{"compound": "K4In2Si8O21", "space_group": "P21/c", "method": "r2SCAN shifted to the HSE06 gap", "absorption threshold for vertical transitions at α = 1 μm⁻¹ [eV]": 6.30, "calculated absorption edge offset above Eg [eV]": 0.56, "absorption threshold for vertical transitions at α = 10 μm⁻¹ [eV]": 7.08, "α_direct at λ = 589 nm [per μm]": 0.00, "photovoltaic efficiency limit of a 0.5 μm film from direct optical transitions [%]": 0.0}
{"compound": "Ag3PoF7", "space_group": "Cm", "method": "r2SCAN shifted to the HSE06 gap", "absorption threshold for vertical transitions at α = 1 μm⁻¹ [eV]": 4.00, "calculated absorption edge offset above Eg [eV]": 0.05, "absorption threshold for vertical transitions at α = 10 μm⁻¹ [eV]": 4.43, "α_direct at λ = 589 nm [per μm]": 0.00, "photovoltaic efficiency limit of a 0.5 μm film from direct optical transitions [%]": 0.0}
{"compound": "PbSmInBr6", "space_group": "P-31c", "method": "r2SCAN+rVV10 shifted to the HSE06 gap", "remark": "4f levels left out", "absorption threshold for vertical transitions at α = 1 μm⁻¹ [eV]": 3.83, "calculated absorption edge offset above Eg [eV]": 0.11, "absorption threshold for vertical transitions at α = 10 μm⁻¹ [eV]": 3.94, "α_direct at λ = 589 nm [per μm]": 0.00, "photovoltaic efficiency limit of a 0.5 μm film from direct optical transitions [%]": 0.2}
{"compound": "VPO4 (vanadium(III) orthophosphate)", "space_group": "Cc", "method": "r2SCAN+U shifted to the HSE06 gap", "absorption threshold for vertical transitions at α = 1 μm⁻¹ [eV]": 3.72, "calculated absorption edge offset above Eg [eV]": 0.15, "absorption threshold for vertical transitions at α = 10 μm⁻¹ [eV]": 4.20, "α_direct at λ = 589 nm [per μm]": 0.00, "photovoltaic efficiency limit of a 0.5 μm film from direct optical transitions [%]": 0.6}
{"compound": "NaMgCrCl6", "space_group": "P-31c", "method": "r2SCAN+U shifted to the HSE06 gap", "absorption threshold for vertical transitions at α = 1 μm⁻¹ [eV]": 4.14, "calculated absorption edge offset above Eg [eV]": 0.05, "absorption threshold for vertical transitions at α = 10 μm⁻¹ [eV]": 4.37, "α_direct at λ = 589 nm [per μm]": 0.00, "photovoltaic efficiency limit of a 0.5 μm film from direct optical transitions [%]": 0.0}
{"compound": "LiSr2InBr6", "space_group": "R3", "method": "r2SCAN+rVV10 shifted to the HSE06 gap", "absorption threshold for vertical transitions at α = 1 μm⁻¹ [eV]": 4.05, "calculated absorption edge offset above Eg [eV]": 0.04, "absorption threshold for vertical transitions at α = 10 μm⁻¹ [eV]": 4.39, "α_direct at λ = 589 nm [per μm]": 0.00, "photovoltaic efficiency limit of a 0.5 μm film from direct optical transitions [%]": 0.0}
{"compound": "N2O4", "space_group": "P-1", "method": "r2SCAN+rVV10 shifted to the HSE06 gap", "absorption threshold for vertical transitions at α = 1 μm⁻¹ [eV]": 4.05, "calculated absorption edge offset above Eg [eV]": 0.04, "absorption threshold for vertical transitions at α = 10 μm⁻¹ [eV]": 4.92, "α_direct at λ = 589 nm [per μm]": 0.00, "photovoltaic efficiency limit of a 0.5 μm film from direct optical transitions [%]": 0.0}
{"compound": "Fr2NaNiF6", "space_group": "I4/mmm", "method": "r2SCAN+U shifted to the HSE06 gap", "absorption threshold for vertical transitions at α = 1 μm⁻¹ [eV]": 3.20, "calculated absorption edge offset above Eg [eV]": 0.07, "absorption threshold for vertical transitions at α = 10 μm⁻¹ [eV]": 5.78, "α_direct at λ = 589 nm [per μm]": 0.00, "photovoltaic efficiency limit of a 0.5 μm film from direct optical transitions [%]": 1.4}
{"compound": "NaY2BiO6", "space_group": "R3", "method": "r2SCAN shifted to the HSE06 gap", "absorption threshold for vertical transitions at α = 1 μm⁻¹ [eV]": 3.58, "calculated absorption edge offset above Eg [eV]": 0.13, "absorption threshold for vertical transitions at α = 10 μm⁻¹ [eV]": 3.93, "α_direct at λ = 589 nm [per μm]": 0.00, "photovoltaic efficiency limit of a 0.5 μm film from direct optical transitions [%]": 0.9}
{"compound": "SrBiF5", "space_group": "C2/c", "method": "r2SCAN shifted to the HSE06 gap", "absorption threshold for vertical transitions at α = 1 μm⁻¹ [eV]": 6.25, "calculated absorption edge offset above Eg [eV]": 0.23, "absorption threshold for vertical transitions at α = 10 μm⁻¹ [eV]": 6.39, "α_direct at λ = 589 nm [per μm]": 0.00, "photovoltaic efficiency limit of a 0.5 μm film from direct optical transitions [%]": 0.0}
{"compound": "RbMnAs2O7", "space_group": "P-1", "method": "r2SCAN+U shifted to the HSE06 gap", "absorption threshold for vertical transitions at α = 1 μm⁻¹ [eV]": 3.33, "calculated absorption edge offset above Eg [eV]": 0.30, "absorption threshold for vertical transitions at α = 10 μm⁻¹ [eV]": 4.45, "α_direct at λ = 589 nm [per μm]": 0.00, "photovoltaic efficiency limit of a 0.5 μm film from direct optical transitions [%]": 1.8}
{"compound": "C6H12CaMnO12", "space_group": "C2/c", "method": "r2SCAN+U+rVV10 shifted to the HSE06 gap", "absorption threshold for vertical transitions at α = 1 μm⁻¹ [eV]": 6.26, "calculated absorption edge offset above Eg [eV]": 1.77, "absorption threshold for vertical transitions at α = 10 μm⁻¹ [eV]": 7.01, "α_direct at λ = 589 nm [per μm]": 0.00, "photovoltaic efficiency limit of a 0.5 μm film from direct optical transitions [%]": 0.0}
{"compound": "Sc2ZrF11", "space_group": "Ibam", "method": "r2SCAN shifted to the HSE06 gap", "absorption threshold for vertical transitions at α = 1 μm⁻¹ [eV]": 2.94, "calculated absorption edge offset above Eg [eV]": 0.18, "absorption threshold for vertical transitions at α = 10 μm⁻¹ [eV]": 3.15, "α_direct at λ = 589 nm [per μm]": 0.00, "photovoltaic efficiency limit of a 0.5 μm film from direct optical transitions [%]": 4.8}
{"compound": "CdZnCo2F8", "space_group": "Cmmm", "method": "r2SCAN+U shifted to the HSE06 gap", "absorption threshold for vertical transitions at α = 1 μm⁻¹ [eV]": 5.85, "calculated absorption edge offset above Eg [eV]": 1.69, "absorption threshold for vertical transitions at α = 10 μm⁻¹ [eV]": 6.88, "α_direct at λ = 589 nm [per μm]": 0.00, "photovoltaic efficiency limit of a 0.5 μm film from direct optical transitions [%]": 0.0}
{"compound": "monoclinic samarium sesquioxide", "method": "r2SCAN shifted to the HSE06 gap", "remark": "4f levels left out", "absorption threshold for vertical transitions at α = 1 μm⁻¹ [eV]": 5.59, "calculated absorption edge offset above Eg [eV]": 0.32, "absorption threshold for vertical transitions at α = 10 μm⁻¹ [eV]": 6.04, "α_direct at λ = 589 nm [per μm]": 0.00, "photovoltaic efficiency limit of a 0.5 μm film from direct optical transitions [%]": 0.0}
{"compound": "ZnNi4O5", "space_group": "Immm", "method": "r2SCAN+U shifted to the HSE06 gap", "absorption threshold for vertical transitions at α = 1 μm⁻¹ [eV]": 4.72, "calculated absorption edge offset above Eg [eV]": 0.86, "absorption threshold for vertical transitions at α = 10 μm⁻¹ [eV]": 4.96, "α_direct at λ = 589 nm [per μm]": 0.00, "photovoltaic efficiency limit of a 0.5 μm film from direct optical transitions [%]": 0.0}